{"formula": "rutile SnO₂", "sg": "P4₂/mnm", "case": "point defect Ir_Sn, charge +1, spin 1, about D2h symmetry, nucleus: Sn with 6 O at 2.05 to 2.09 Å, 3.21 Å from the atom with the most spin, mean of 2 alike", "xc": "DD-PBE0 on HSE06 geometries", "remark": "the isotropic part lacks core polarization", "a_iso(¹¹⁹Sn) [MHz]": 61.4, "anisotropic ¹¹⁹Sn hyperfine coupling constant b (A∥ = a + 2b) [MHz]": 0.73}